Computed values

Bi3ScO6 (space group R-3) / r²SCAN / bulk modulus 74 GPa
Pr2SiO4(CN2) (space group P-1) / r²SCAN / bulk modulus 101 GPa
Hf4InSnN2 (space group P-6m2) / r²SCAN / bulk modulus 158 GPa
Pd9PtZn2 (space group P4/mmm) / r²SCAN / bulk modulus 183 GPa
Nb6FeAs2 (space group P-62m) / r²SCAN / bulk modulus 189 GPa
MoCrAl2B2 (space group Amm2) / r²SCAN / bulk modulus 214 GPa
Ca2Sn (space group Pnma) / r²SCAN / bulk modulus 33 GPa
VMoPt4 (space group Pmmm) / r²SCAN / bulk modulus 269 GPa
V3Mo2 (space group R-3m) / r²SCAN / bulk modulus 225 GPa
Hf2Zr2O (space group P4/mmm) / r²SCAN / bulk modulus 138 GPa
Cs2Al2Sb2O7 (space group P-3m1) / r²SCAN / bulk modulus 46 GPa
C12H14CuN4O4 (space group P2_1) / r²SCAN+rVV10 / bulk modulus 15 GPa